First-principles data

Ag substituting for Ni in amorphous Ni₆₀Nb₄₀ (mean over sites) was studied in RPBE on r2SCAN geometries (remark: the same calculation in r2SCAN missed its lab check; a learned potential made the glass; only 1 site gave a value; sites were chosen for an easy hop of the host's atom), where its Ea(vacancy hop) − Ea(Ni self-hop), from barrier difference minus vacancy binding equals -0.47 eV.